cyclo[CH(SiH)CHCHCHCH]* → cyclo[CH(Si)CHCHCHCH]* + H* on the Sc/Si-terminated ScSi(010) surface (axes c < a < b); harmonic transition-state theory on rev-vdW-DF2 (remark: this method missed its lab check on barriers); log10 of the reverse rate constant in s⁻¹ at 300 °C, per site at unit coverages 8.0
dissociation of adsorbed RhF into adsorbed Rh and F on Rh(111) with 23.8 preadsorbed B atoms per nm², 1.01 nm² surface supercell; harmonic transition-state theory on r2SCAN+rVV10//rev-vdW-DF2 (remark: the same calculation in rev-vdW-DF2 missed its lab check on clean surfaces' barriers; the surface itself rearranges; the layer rearranges into a lower form than its reference; an adsorbed state may be short-lived; the layer has a lower arrangement that the search missed; the saddle has no imaginary mode on a rigid slab; counts from the reactant's rearranged layer; the slab's lower magnetic state isn't used); log10 of the reverse rate constant in s⁻¹ at 300 °C, per site at unit coverages -3.1